Calculated properties

HISS gives an O interstitial defect near the Al2O3–GaN(0001) interface (5.1 Å into the amorphous Al2O3 from interface 2, the N face, (000-1), of GaN against Al2O3, bonded to 2 Al + 1 O at charge 0, bonded to 3 Al at charge -2) (remark: one site in one model; a metastable level in HSE06; the defect moves or rebonds away from this site; its depth differs with its charge; the same calculation in HSE06 missed its lab check) a Fermi level position above the GaN VBM where the stable charge state changes between 0 and -1 of 1.88 eV and a Fermi level position above the GaN VBM where the stable charge state changes between -1 and -2 of 1.27 eV.
r2SCAN gives interstitial hydrogen near the interfaces of Si3N4 with the two polar faces of GaN (2.7 Å into the amorphous Si3N4 from interface 1, the Ga face, (0001), of GaN against Si3N4, bonded to 1 N at charge +2, bonded to 1 Si at charge -1) (remark: one site in one model; one charge is only metastable; the glass itself may hold the carrier; the defect moves or rebonds away from this site; the same calculation in HSE06 missed its lab check) a Fermi level position above the GaN VBM where the stable charge state changes between +2 and +1 of -0.56 eV.
HSE06 predicts that an Al vacancy in the interfacial region of pseudomorphic Al0.25Ga0.75N on GaN(0001) (6.1 Å into the Al0.25Ga0.75N from interface 2, the N face, (000-1), of GaN against Al0.25Ga0.75N, at a site bonded to 4 N) (remark: one site in one model; the defect moves or rebonds away from this site; this method missed its lab check) has a Fermi level position above the GaN VBM where the stable charge state changes between +3 and 0 of 0.83 eV, a trap depth below the GaN conduction band edge, +3/0 transition of 2.38 eV, a Fermi level position above the Al0.25Ga0.75N VBM where the stable charge state changes between +3 and 0 of 1.10 eV and a trap depth below the Al0.25Ga0.75N conduction band edge, +3/0 transition of 2.61 eV.
TASK gives a Ga dangling bond with three N back-bonds plus an added Br atom near the interface between SiO2 and the polar faces of GaN (0.7 Å into the GaN from interface 1, the Ga face, (0001), of GaN against SiO2) (remark: one site in one model; one charge is only metastable; a lower structure may be missing; the passivant also bonds to other atoms; a nearby site is lower; a lower state of another sort isn't counted; the same calculation in HSE06 missed its lab check) a Fermi level position above the GaN VBM where the stable charge state changes between +2 and +1 of -0.07 eV.
r2SCAN gives an N vacancy near the interface of Al2SiO5 on GaN(0001) (1.5 Å into the GaN from interface 1, the Ga face, (0001), of GaN against Al2SiO5) (remark: one site in one model; a metastable level in HSE06; the same calculation in HSE06 missed its lab check) a Fermi level position above the GaN VBM where the stable charge state changes between 0 and -1 of 2.19 eV.